DFT results

KTaSiO5 (P41) by r2SCAN -> ρ 4.56 g/cm³, energy relative to the most stable decomposition products 18 meV/atom, E_coh per atom 6.43 eV atom⁻¹
K2Pd3O4 (R-3m, rhombohedral) by r2SCAN -> ρ 4.77 g/cm³, energy relative to the most stable decomposition products 77 meV/atom, E_coh per atom 3.70 eV atom⁻¹
LaBiSe3 (Pnma, orthorhombic) by r2SCAN -> ρ 6.78 g/cm³, energy relative to the most stable decomposition products 32 meV/atom, E_coh per atom 4.12 eV atom⁻¹
LaPd3Al2 (P6/mmm) by r2SCAN -> ρ 7.75 g/cm³, energy relative to the most stable decomposition products 15 meV/atom, E_coh per atom 4.80 eV atom⁻¹, N(EF) 0.50 per eV per atom
Na5CaSnSb (Pmm2) by r2SCAN+rVV10 -> ρ 3.05 g/cm³, E_coh per atom 2.24 eV atom⁻¹
BaAg2GeSe4 (I222, orthorhombic) by r2SCAN+rVV10 -> ρ 5.84 g/cm³, E_coh per atom 3.77 eV atom⁻¹ [measured: density 5.821 g/cm³ (orthorhombic, X-ray density)]
MgCr2O7 (R-3) by r2SCAN+rVV10 -> ρ 2.53 g/cm³, energy relative to the most stable decomposition products 19 meV/atom, E_coh per atom 4.97 eV atom⁻¹
IrZn2 (Cmcm, orthorhombic) by r2SCAN -> ρ 13.08 g/cm³, energy relative to the most stable decomposition products 9 meV/atom, E_coh per atom 3.62 eV atom⁻¹, N(EF) 0.21 per eV per atom
CdTh(PO4)2 (P-1) by r2SCAN -> ρ 6.25 g/cm³, energy relative to the most stable decomposition products -26 meV/atom, E_coh per atom 5.84 eV atom⁻¹
Mn4Se3S (P-43m, cubic) by r2SCAN+rVV10 -> ρ 4.31 g/cm³, energy relative to the most stable decomposition products 21 meV/atom, E_coh per atom 4.08 eV atom⁻¹
K2BaMgPt (P4/nmm, tetragonal) by r2SCAN -> ρ 3.09 g/cm³, energy relative to the most stable decomposition products 24 meV/atom, E_coh per atom 2.65 eV atom⁻¹, N(EF) 0.53 per eV per atom
ThZrPt (F-43m, cubic) by r2SCAN -> ρ 10.72 g/cm³, energy relative to the most stable decomposition products 407 meV/atom, E_coh per atom 6.24 eV atom⁻¹, N(EF) 1.30 per eV per atom
MoPoTe (Pnma, orthorhombic) by r2SCAN -> ρ 8.50 g/cm³, energy relative to the most stable decomposition products 50 meV/atom, E_coh per atom 3.50 eV atom⁻¹
CsS2O4 (P21/c) by r2SCAN -> ρ 3.03 g/cm³, energy relative to the most stable decomposition products 35 meV/atom, E_coh per atom 4.06 eV atom⁻¹
WFeSn (F-43m) by r2SCAN -> ρ 11.93 g/cm³, energy relative to the most stable decomposition products 326 meV/atom, E_coh per atom 4.97 eV atom⁻¹
Li2RuONCl5 (Pmn2_1, orthorhombic) by r2SCAN -> ρ 2.76 g/cm³, energy relative to the most stable decomposition products 25 meV/atom, E_coh per atom 3.56 eV atom⁻¹
TlIn3I4 (Pm, monoclinic) by r2SCAN+rVV10 -> ρ 5.98 g/cm³, energy relative to the most stable decomposition products 1 meV/atom, E_coh per atom 2.58 eV atom⁻¹
Na3AgO2 (Ibam, orthorhombic) by r2SCAN -> ρ 4.00 g/cm³, energy relative to the most stable decomposition products -32 meV/atom, E_coh per atom 3.13 eV atom⁻¹
ZrMoSi (P-62m, hexagonal) by r2SCAN -> ρ 7.07 g/cm³, energy relative to the most stable decomposition products 93 meV/atom, E_coh per atom 6.00 eV atom⁻¹, N(EF) 0.79 per eV per atom
Ca2ErGa3 (Cmcm, orthorhombic) by r2SCAN -> ρ 5.10 g/cm³, energy relative to the most stable decomposition products 24 meV/atom, N(EF) 0.53 per eV per atom
Li3AgBr4 (Pm-3m, cubic) by r2SCAN+rVV10 -> ρ 4.29 g/cm³, energy relative to the most stable decomposition products 22 meV/atom, E_coh per atom 3.13 eV atom⁻¹
Li2Pb2O5 (C2/m, monoclinic) by r2SCAN -> ρ 7.46 g/cm³, energy relative to the most stable decomposition products 81 meV/atom, E_coh per atom 3.85 eV atom⁻¹
Nb2GeB2 (P-6m2, hexagonal) by r2SCAN -> ρ 7.52 g/cm³, energy relative to the most stable decomposition products 20 meV/atom, E_coh per atom 6.49 eV atom⁻¹, N(EF) 0.36 per eV per atom
Sr3MgGe2O8 (P2_1/c, monoclinic) by r2SCAN -> ρ 4.32 g/cm³, energy relative to the most stable decomposition products 31 meV/atom, E_coh per atom 5.36 eV atom⁻¹
Na2HgF4 (Fd-3m, cubic) by r2SCAN -> ρ 5.12 g/cm³, E_coh per atom 3.21 eV atom⁻¹
KInCl4 (Pnma, orthorhombic), treated as non-magnetic by r2SCAN -> ρ 2.51 g/cm³, E_coh per atom 3.08 eV atom⁻¹
SrCdZnP2 (P2_1/m, monoclinic) by r2SCAN -> ρ 4.89 g/cm³, energy relative to the most stable decomposition products 15 meV/atom, E_coh per atom 3.00 eV atom⁻¹
ScMn2 (Cmcm, orthorhombic) by r2SCAN -> ρ 5.12 g/cm³, energy relative to the most stable decomposition products 7 meV/atom, E_coh per atom 3.63 eV atom⁻¹, N(EF) 0.76 per eV per atom
Na3SrNiGe (P4/nmm, tetragonal) by r2SCAN -> ρ 2.61 g/cm³, energy relative to the most stable decomposition products 26 meV/atom, E_coh per atom 2.51 eV atom⁻¹, N(EF) 0.46 per eV per atom
BaSr2 (P6_3/mmc, hexagonal) by r2SCAN -> ρ 2.72 g/cm³, E_coh per atom 1.81 eV atom⁻¹
LiTaNbS4 (P2/m, monoclinic) by LDA -> ρ 5.76 g/cm³, N(EF) 0.42 per eV per atom
germanium difluoride (P2_12_12_1, orthorhombic) by r2SCAN -> ρ 3.75 g/cm³, energy relative to the most stable decomposition products 12 meV/atom, E_coh per atom 4.05 eV atom⁻¹ [measured: density 3.64 g/cm³ (orthorhombic, 298 K), cohesive energy 4.19 eV per atom (heats of formation)]